Computed values

Pd4AuB (10-1) surface (C2/m, #12) by RPBE => H adsorption energy (RPBE) -0.14 eV
BaAg9Zn2 (210) surface (I41/amd, #141) by RPBE (remark: relaxed again to a volume 8% larger than its try's) => H adsorption energy (RPBE) 0.078 eV, adsorption energy of CO calculated with the RPBE functional -0.13 eV, difference in adsorption energy (H minus CO) calculated with the RPBE functional 0.21 eV